- orthorhombic EuInCl₃ (Cmcm): r2SCAN+rVV10 shear modulus μ 9 GPa, Young's modulus (Y) 24 GPa
- Bi8In3IrTa3AsO28 (P1): HSE06 hybrid DFT net magnetization 0.00 μB per atom
- orthorhombic LiZn₂BS₄ (Pna2₁): HSE06 hybrid DFT net magnetization 0.00 μB per atom
- orthorhombic Cu₂SiS₃ (Imm2), Hᵢ: r2SCAN, against HSE06's band edges donor level below the CBM 0.65 eV, acceptor level above the VBM 0.50 eV, energy separation between the deepest defect level and the nearest band edge 0.50 eV, formation energy of interstitial H⁺ with the Fermi level at the valence band maximum 1.26 eV